compound; system; method; result; expt.
GaInSSe; 2D sheet, strained -0.75% along both in-plane axes; DFT (PBEsol); "strain energy 1.098 meV per atom; average in-plane stress (tensile positive) -0.667 N/m"; -
zinc-blende BP; ε_[110] = -3%, uniaxial; DFT (PBE); "crystal density 3.024 g/cm^3; avg. NN distance rNN 1.941 Å; minimum distance from B to its nearest neighbors 1.941 Å; first-shell B bond distance (max.) 1.966 Å; mean transverse normal strain 0.337 %"; unstrained BP (sphalerite, F-43m): density 2.97 g/cm³ (theoretical (X-ray) density)